{"compound": "SbGaO3", "space_group": "No. 221", "method": "LDA (VWN)", "electron effective mass [mₑ]": 0.16}
{"compound": "higher manganese silicide Mn4Si7", "system": "-1.6% uniaxial strain along [001]", "method": "PBEsol", "remark": "doubtful", "electron effective mass [mₑ]": 5.06}